Computed values

Task: estimate the r2SCAN ΔSCF on r2SCAN+rVV10 geometries result for a Sn atom (in C6H18N3Sn; bonded to 3 N, and to N of the surface) of the adsorbed product of the step N-H* + Sn(NMe2)4 → N-Sn(NMe2)3* + HNMe2 on NH2-functionalized α-cristobalite SiO2(101) (4.9 groups/nm²) (coverage 0.61 per nm²) (remark: not checked against measurements; one of several forms of this termination; the surface is metastable, as it has a lower form; the product may have lower forms).
Answer: ΔE_B(Sn 3d5/2) relative to Sn bonded to 4 N in gas-phase TDMASn -0.73 eV, initial-state part of the Sn 3d5/2 shift (relative to Sn bonded to 4 N in gaseous Sn(NMe2)4) -0.19 eV and final-state (screening) part of the Sn 3d5/2 shift (relative to Sn bonded to 4 N in gaseous Sn(NMe2)4) -0.54 eV

Q: What does r2SCAN ΔSCF on r2SCAN+rVV10 geometries give for a Sn atom (in C3H10NOSn; bonded to O, C and N, and to 2 O of the surface) of the adsorbed product of the step O-SnMe(NMe2)2* + H2O → O-SnMe(NMe2)(OH)* + HNMe2 (earlier: SnMe(NMe2)3 binds at O-H and loses NMe2 as HNMe2) on hydroxylated wurtzite ZnO(0001), with 5.6 bridging OH per nm² (coverage 0.92 per nm²) (remark: not checked against measurements; the slab has an unscreened polarization field; the product may have lower forms)?
A: The core-level Sn 3d5/2 binding-energy shift (relative to Sn bonded to 3 N and C in gaseous SnMe(NMe2)3) is -2.00 eV, the initial-state part of the Sn 3d5/2 shift (relative to Sn bonded to 3 N and C in gaseous SnMe(NMe2)3) is -1.08 eV and the final-state (screening) part of the Sn 3d5/2 shift (relative to Sn bonded to 3 N and C in gaseous SnMe(NMe2)3) is -0.92 eV.